Simulation summary

| Crystal | Symmetry | Method | Hyperbolic window width [eV] | Average imaginary part of the interband relative permittivity (800–2500 nm) |
|---|---|---|---|---|
| CaPdCu4 | P-6m2 | DFT (r2SCAN) | 0.00 | 31 |
| Sr2Ag3Au | Fmmm | DFT (r2SCAN) | 0.00 | 16 |